We ran PBEsol on InAg2Li4 [Fmm2, #42] and found that its density is 4.81 g/cm³ and its states at Fermi level is 0.28 per eV per atom. When Zn2CaGe2 [I4/mmm, #139] is calculated with r2SCAN, the density is 5.47 g/cm³, the cohesive energy is 2.93 eV/atom and the states at Fermi level is 0.21 per eV per atom. We ran r2SCAN+rVV10 on K2RbBr3 [I4/mmm, #139] and found that its density is 3.03 g/cm³, its energy above competing phases is 8 meV/atom and its cohesive energy is 3.16 eV/atom. When CoYBH [P4/nmm, #129] is calculated with PBE, the density is 5.64 g/cm³, the energy above competing phases is -1 meV/atom, the cohesive energy is 5.06 eV/atom and the states at Fermi level is 0.29 per eV per atom.